Calculated properties

Crystal & Space group & System & Functional & Remark & Result & experimental value \\
\hline
Sc2RhAl & Fm-3m & - & r2SCAN meta-GGA & - & E_f -0.71 eV per atom & - \\
CdMnSn2O6 & R3 & - & r2SCAN meta-GGA & - & shear elastic modulus 52 GPa; tensile modulus 141 GPa & - \\
YPd2Si & Pnma & - & r2SCAN meta-GGA & - & ω_max(Γ) without LO-TO splitting 343 cm⁻¹; lowest optical phonon frequency 62 cm⁻¹; Y vibrational wavenumber (in phase with its own images) 144 cm⁻¹ & - \\
ordered Mg0.75Zn0.25Se & Pmn2_1 & temperature: 900, bands: hse06, carriers: holes, doping: 19 & AMSET without the carriers' screening of phonons (r²SCAN's bands fitted to HSE06's, with spin-orbit coupling) & - & μp at 900 K from AMSET 2 cm²/Vs; AMSET hole mobility along the second-best axis at 900 K 2 cm²/Vs; Fröhlich scattering fraction for holes in the impurity-free crystal at 900 K 94 %; polar optical phonon scattering rate of holes in the pure crystal at 900 K 437.6 per ps; hole mobility at p = 10¹⁹ cm⁻³ and 900 K (AMSET) 2 cm²/Vs; p-type conductivity at p = 10¹⁹ cm⁻³ and 900 K (AMSET) 4 S/cm & - \\
CoPbGe & F-43m & wavelength: 555, thickness: 200 & GGA-PBEsol & - & b* color value (+ yellow, − blue) 1; C*ab 5; integrated solar absorptance A_sol of an optically flat surface 40 %; T_vis (daylight, 200 nm thick film) 0.00 %; width of the hyperbolic energy window 0.00 eV; 555 nm reflectivity contrast between light polarizations 0 points & - \\
Ba5GeBr5(001) surface & C2/m & - & r2SCAN meta-GGA & - & workfunction 2.14 eV & - \\
La2(CN2)3 & C2/m & - & r2SCAN meta-GGA & - & magnetic moment per atom 0.00 μ_B/atom & - \\
Sr6Y2Al4O15 & C2 & - & an independent-particle absorption spectrum (r²SCAN, shifted to HSE06's gap) & by direct transitions alone, 0.34 eV above the indirect gap & photon energy at which the absorption coefficient reaches 1 μm⁻¹ 6.06 eV & - \\
BaMnTe2(201) surface & Pnma & - & r²SCAN+rVV10 & perhaps lowered by a distortion & specific surface energy 0.48 J/m^2 & - \\
CaSb2Te4 & R-3m & - & r²SCAN with independent particles and HSE06's gap, where absorption reaches 1 per μm & - & photon energy at which the absorption coefficient reaches 1 μm⁻¹ 0.74 eV & - \\
K2Zn3Se4 & Ibam & - & HSE06 with spin-orbit coupling where it matters, at 300 K & - & n-type DOS effective mass md* at the HSE06 level 0.22 m₀ & - \\
Nd4SbTe3 & I4/mmm & - & r2SCAN meta-GGA & - & electrical resistivity at 300 K 34.0 micro-ohm cm & - \\
Ag2FeSnSe4 & I-42m & - & r2SCAN meta-GGA & - & E_f -0.31 eV per atom & Ag2FeSnSe4 (phase not stated): formation enthalpy -252.4 kJ/mol (298 K, second of two phase regions, EMF of galvanic cells) \\
Er5Pt2Tl4(130) surface & Pbam & - & r2SCAN meta-GGA & - & specific surface energy 1.12 J/m^2 & - \\
Ho2Mg & I4/mmm & (001) surface & r²SCAN+rVV10 & - & specific surface energy 1.06 J/m^2 & - \\
γ-Si3N4(310) surface & Fd-3m & - & r2SCAN meta-GGA & - & specific surface energy 3.06 J/m^2 & Si3N4 (phase not stated): mean surface energy 1.8 J/m² (powder, clean, not oxidised) \\
CaCu2O4 & I4_1/a & - & HSE06 with independent particles & - & independent-particle optical dielectric constant from the HSE06 band structure 5.86 & - \\
Sr2SiS4 & P21/m & (10-1) surface & r²SCAN+rVV10 & - & specific surface energy 0.43 J/m^2 & - \\
Nb4SiTe4 & Pbam & - & r²SCAN+rVV10 & - & mass density 6.39 g cm⁻³; ΔE vs. competing phases -98 meV per atom; crystal binding energy relative to isolated atoms 5.37 eV per atom; N(EF) 0.13 per eV per atom & - \\
Mg3Ir2P2(20-1) surface & C2/m & - & r2SCAN meta-GGA & - & workfunction 3.20 eV & - \\
Al5S8 & F-43m & - & r²SCAN+rVV10 & - & mass density 2.72 g cm⁻³; ΔE vs. competing phases 72 meV per atom; crystal binding energy relative to isolated atoms 4.47 eV per atom; N(EF) 0.38 per eV per atom & - \\
CdGeO3 & C2/c & - & HSE06 hybrid DFT & - & calculated smallest valence-to-conduction band separation at the same k-point 3.43 eV & - \\
Ag2BeSiS4 & I-4 & gap: G0W0, wavelength: 248, thickness: 500 & an independent-particle absorption spectrum (r²SCAN+rVV10, shifted to G0W0's gap) & - & calculated energy of the absorption threshold above the fundamental gap 0.31 eV; n(248 nm) 3.09; birefringence at 248 nm 0.195 & - \\
Rh2ZrSi & Pnma & - & r2SCAN meta-GGA & - & mass density 8.79 g cm⁻³; ΔE vs. competing phases 15 meV per atom; crystal binding energy relative to isolated atoms 6.35 eV per atom; N(EF) 0.47 per eV per atom & - \\